DFT results

rev-vdW-DF2 predicts that an ordered monolayer of the thiol C10H5F17S (R-SH → RS* + H*, R = 1H,1H,2H,2H-perfluorodecyl, H* on a surface anion) on clean rutile TiO2 (110) surface (grafting density 2.09 molecules/nm², 2 per simulation cell) (remark: this kind of calculation missed its lab check; sensitive to the slab's thickness; such changes were mostly too negative) has a work function change upon coating (vacuum level shift, no band bending) of -0.09 eV. rev-vdW-DF2 gives an ordered monolayer of the phosphonic acid C12H11O3P (R-PO(OH)2 → RPO3H* + ½ H2, R = biphenyl-4-yl) on clean silver (111) surface (grafting density 4.63 molecules/nm², 2 per simulation cell) (remark: this kind of calculation missed its lab check; such changes were mostly too negative) a coating-induced work function change of -0.94 eV. BEEF-vdW on rev-vdW-DF2 geometries predicts that an ordered monolayer of the amine C12H27N (R-NH2 → RNH2*, R = dodecyl) on clean palladium (111) surface (grafting density 4.36 molecules/nm², 2 per simulation cell) (remark: this kind of calculation missed its lab check; r2SCAN+rVV10's magnetism here may be an artefact; such changes were mostly too negative) has a coating-induced work function change of -2.87 eV. optB88-vdW on rev-vdW-DF2 geometries gives an ordered monolayer of the sulfonic acid C8H18O3S (R-SO3H → RSO3* + ½ H2, R = octyl) on bare Ta(110) (5.21 molecules per nm², 2 per cell) (remark: this kind of calculation missed its lab check; such changes were mostly too negative; noisy by about 0.05 eV) a coating-induced work function change of -2.65 eV.